Computed values

## bare (101) surface of anatase TiO2, F atom (in F5Mo; bonded to Mo; F-Mo 1.85 Å) of reacted MoF6 (split into F5Mo (on O and Ti) and F (on Ti)), coverage 0.86 per nm²
PBEsol ΔSCF on r2SCAN+rVV10 geometries results
remark: not checked against measurements; other products may be lower
F 1s BE shift (reference: F attached to Mo in MoF6 vapor): -2.83 eV

## gas-phase reaction cyclo[CH(SiH3)CHCHCHCH] → cyclo[C(SiH2)CHCHCHCH] + H2
ωB97M(2)//PBE0-D3(BJ) results
remark: the same calculation in ωB97M-V missed its lab check on main-group barriers
single-step activation enthalpy at 298 K: 313.6 kJ/mol

## polar orthorhombic (Pca21) ZrO2 with Al on 3.12% of the cation sites and Ta on 3.12% of the cation sites, stress-free, one quasi-random Zr30AlTaO64 cell, single domain, axis 1 the long one and 3 along the polarization as counted from fluorite
r2SCAN results
remark: not checked against measurements
piezoelectric constant e33: -1.64 C/m2
piezoelectric constant e31: -2.46 C/m2
piezoelectric constant e32: -2.06 C/m2
piezoelectric constant e15: -0.40 C/m2
piezoelectric constant e24: 0.83 C/m2

## pristine AlN (10-10) facet, Hf atom (in C6H18HfN3; bonded to 3 N, and to 2 N of the surface) of the adsorbed product of the step Hf(NMe2)4 → Hf(NMe2)3* + NMe2*, coverage 1.08 per nm²
r2SCAN ΔSCF on r2SCAN+rVV10 geometries results
remark: not checked against measurements; the product may have lower forms; less sure for a transition metal in a compound
XPS chemical shift of Hf 4f7/2 with respect to Hf bonded to 4 N in TDMAHf vapor: 0.92 eV
initial-state part of the Hf 4f7/2 shift (relative to Hf bonded to 4 N in gaseous Hf(NMe2)4): 2.23 eV
final-state (screening) part of the Hf 4f7/2 shift (relative to Hf bonded to 4 N in gaseous Hf(NMe2)4): -1.31 eV